{"compound": "HfCu₂I₆", "space_group": "P2₁/c", "method": "r²SCAN", "electronic contribution to the dielectric constant from r2SCAN": 4.95}
{"compound": "ZrCaS₃", "space_group": "R3̄", "method": "r²SCAN", "electronic contribution to the dielectric constant from r2SCAN": 6.23}
{"compound": "HfTiO4", "space_group": "I41/amd", "method": "r²SCAN", "electronic contribution to the dielectric constant from r2SCAN": 4.62}
{"compound": "W₆OsTiBa₁₆O₄₀", "space_group": "P1", "method": "r²SCAN", "electronic contribution to the dielectric constant from r2SCAN": 4.33}